Simulation summary

r²SCAN+rVV10 gives HCN adsorbed on the clean Cu(111) surface (coverage 1.14 per nm², intact) a shortest N(adsorbate)-Cu(surface) bond length of 1.96 Å, a shortest C(adsorbate)-Cu(surface) bond length of 2.10 Å, a largest change in carbon-nitrogen bond length on adsorption of 0.124 Å and a largest change in carbon-hydrogen bond length on adsorption of 0.028 Å.